First-principles data

* ordered Sc0.25Al0.75N (space group P-43m): MACE-MPA-0 (machine-learned potential) volume 11.6 Å³ per atom
* La2Zn6SnGe2 (space group Amm2): LAK (remark: doubtful: it includes the strain energy of another functional's geometry) energy of mixing from La2Zn6Ge3 and La2Zn6Sn3 in the P-62m structure 10.70 meV/atom
* gold(001) surface, thickness t = 12.2 Å: PBEsol density of states within about 0.2 eV of the Fermi level 0.271 states/eV per atom
* CdZn2Te3 (space group P3m1), (11-20) surface, 6.7 Å film: HSE06@PBE ionization energy 5.77 eV
* RhCo(10-11) surface (space group R-3m), thickness t = 9.0 Å: PBEsol mean distance to the nearest neighbour 2.457 Å, distance between the film's outermost nuclei 8.286 Å, shortest distance between two atoms 2.392 Å
* SiGe11 (space group P3m1), Sb atom occupying a Si lattice site (Sb(Si)), substitution level 1/4: PBE lattice constant a 4.083 Å, lattice constant c 20.01 Å, mean distance from the doped site to its 4 nearest neighbours 2.686 Å, change in volume per atom 1.696 %
* epsilon-Cu3Sn (space group Pmmn): r2SCAN+rVV10 calculated band gap 0.00 eV; vs experiment: Cu3Sn (phase not stated): band gap = 0 eV (a metal, no gap)
* ZrSnO4 (space group Pmma): r2SCAN mean electronic relative permittivity 2.917, long-wavelength refractive index (mean over directions) 1.708
* NaLiSc4Au2O8 (space group P-1): PBE mean distance from Li to its 2 nearest neighbours 1.951 Å
* lead bromide (space group R-3m), two-dimensional (2D) nanosheet, 1L nanosheet: rev-vdW-DF2 mean distance to the nearest neighbour 3.062 Å, height between the outermost atoms 3.414 Å, lattice constant a 4.403 Å
* NbMnGe(10-10) surface (space group P-62m), thickness t = 11.0 Å: PBE density of states within about 0.2 eV of the Fermi level 0.674 states/eV per atom, spin polarisation near the Fermi level -7.21 %, largest spin moment on one atom 2.927 μB
* MnCo6Pt (space group P4/mmm): r2SCAN density of states within about 0.4 eV of the Fermi level 0.846 states/eV per atom, spin polarisation near the Fermi level -69.34 %, largest spin moment on one atom 3.353 μB
* ZnSn3O4, two-dimensional (2D) nanosheet: PBE+D3 (remark: doubtful) ionization energy 5.08 eV
* hexagonal close-packed yttrium, neutral vacancy (V(Y)), supercell size: 36 atoms: PBEsol density of states within about 0.4 eV of the Fermi level 1.669 states/eV per atom
* palladium ditelluride, (10-10) surface slab, thickness of about 10 Å, with substitution of the outermost Te by S: PBEsol mean distance to the nearest neighbour 2.554 Å, height between the outermost atoms 8.204 Å, distance from a replaced site to the nearest atom of the rest of the film 2.452 Å
* HfSn3O8(010) surface (space group Cmmm), thickness t = 6.9 Å: r2SCAN electron affinity 5.85 eV
* Ge5Si (space group P3m1), neutral Si-on-Ge antisite (site 2 of 5), 24-atom cell: vdW-DF calculated widest gap near the Fermi level 0.434 eV, calculated gap between filled and empty levels 0.434 eV
* low quartz (silica), (0001) face, thickness t = 7.3 Å: TPSS (remark: doubtful: it includes the strain energy of another functional's geometry) surface energy 2.38 J/m²; vs experiment: SiO2 (quartz, P3121): mean surface energy = 0.78 J/m² (powder)
* NbWSe4 (space group P-6m2), Cl atom occupying a Se lattice site (Cl(Se)) (next to 3 Nb), substitution level 1/16: vdW-DF2 density of states within about 0.4 eV of the Fermi level 0.318 states/eV per atom
* NbSeSBr2 (space group P-1), sheet, 2 layers: HSE06@PBE calculated smallest direct gap 2.200 eV
* AgCuIn4 (space group I422): PET-MAD-S 1.6 (machine-learned potential) elastic constant C44 7.95 GPa
* Na5Li3F8 (space group I4/mmm): SevenNet-0+D3(BJ) (machine-learned potential) formation energy -2.82 eV per atom
* ordered PbS0.5Se0.5(11-20) surface (space group P3m1), thickness t = 5.0 Å: PBEsol ionization energy 4.52 eV
* GaAl3PAs3(010) surface (space group Cm), thickness t = 8.0 Å: SevenNet-0 (machine-learned potential) surface energy 0.63 J/m²